DFT results

| compound | case | functional | remark | ¹⁷O Fermi contact term [MHz] | ¹⁷O HFC tensor principal value of least magnitude [MHz] | intermediate-magnitude principal value of the ¹⁷O hyperfine tensor [MHz] | ¹⁷O hyperfine principal value (largest in magnitude) [MHz] |
|---|---|---|---|---|---|---|---|
| amorphous In-Ga-Zn oxide (In:Ga:Zn = 1:1:4) | O atom (neighbours Zn at 1.89 Å (which has 3 O), Zn at 1.95 Å (4 O), Zn at 1.99 Å (4 O), Zn at 2.19 Å (4 O); 2.89 Å from the defect) at an O vacancy holding one H (charge 0; as H on metal; the missing O was bonded to 4 Zn; nearest metals Zn at 1.5 Å, Zn at 2.3 Å, Zn at 2.9 Å, Zn at 3.1 Å and Zn at 3.2 Å) | r²SCAN | not checked against measurements; a learned potential made the glass; it may ionize in a larger cell; this form is never the stable one in HSE06 | -46.3 | -38.0 | -38.7 | -62.1 |
| amorphous indium gallium zinc oxide with an atomic ratio of In:Ga:Zn = 5:1:6 | O atom (neighbours Ga at 1.88 Å (which has 4 O), Zn at 1.95 Å (3 O), Zn at 2.10 Å (5 O), In at 2.14 Å (5 O); 2.62 Å from the defect) at an O vacancy (charge +1; the missing O was bonded to 1 In, 1 Ga and 2 Zn; nearest metals Zn at 1.8 Å, Zn at 1.8 Å, In at 2.6 Å, Ga at 2.9 Å and Zn at 3.5 Å) | HSE06 on r2SCAN geometries | not checked against measurements; a learned potential made the glass; it may ionize in a larger cell; this form is never the stable one in HSE06 | -59.7 | -51.7 | -52.3 | -75.1 |